According to r²SCAN+SOC, TaPt$_{2}$ in Immm (under an applied pressure of 6 GPa) has an electronic density of states near the Fermi level (within about 0.2 eV) of 0.493 states/eV per atom and an avg. Fermi velocity v$_{F}$ of 6.187 10⁵ m/s.

At the r2SCAN level, FeIr2Rh2 in Cm (remark: not the ground state) shows an average distance d$_{avg}$ from Ir to the 12 nearest atoms of 2.685 angstrom and an average distance d$_{avg}$ from Rh to the 12 nearest atoms of 2.688 angstrom.